[optB86b-vdW] parallel bilayer of H-WTe2 on PtS2 midway between AbC AbA and AbC BcB stacking, stacking listed bottom to top, anions in uppercase, layers strained to a common in-plane lattice constant (remark: not checked against measurements): electrostatic potential step (vacuum above minus below) = 347.1 mV
[optB86b-vdW] a bilayer of GaSe-type GaInS2 (S-Ga-In-S from the bottom) on PtSe2 in AbC AccA stacking, sites lettered from the bottom, anions in capitals, strained to a common lattice (remark: not checked against measurements): electrostatic potential step (vacuum above minus below) = -227.1 mV, interlayer shear mode of rigid layers = 16.2 cm-1, interlayer breathing mode of rigid layers = 25.6 cm-1
[HSE06-D3(BJ) on r2SCAN+rVV10 geometries] a bilayer of PtSSe (S-Pt-Se from the bottom) on SnS2 midway between AbC AcB and AbC BaC stacking, sites lettered from the bottom, anions in capitals, strained to a common lattice (remark: not checked against measurements): electrostatic potential step (vacuum above minus below) = 690.0 mV
[optB86b-vdW] HfSSe (Se-Hf-S from the bottom) on SnS2 bilayer in AbC AbC stacking, stacking listed bottom to top, anions in uppercase, layers strained to a common in-plane lattice constant (remark: not checked against measurements): electrostatic potential step (vacuum above minus below) = 75.5 mV, interlayer shear mode of rigid layers = 18.5 cm-1, interlayer breathing mode of rigid layers = 31.2 cm-1